Crystal & Space group & System & Functional & Remark & M$_{tot}$ per cell [μ_B] & Highest spin magnetic moment among all atomic sites [μ_B] \\
\hline
GeSnO4 & Cmmm & neutral Ge vacancy, 24-atom cell & DFT-r2SCAN & - & 4 & 0.517 \\
Mg2CdZnO4 & C2/m & N substituting for O (next to 1 Cd, 3 Mg and 2 Zn), 25% N & DFT-r2SCAN & doubtful & 1 & 0.533 \\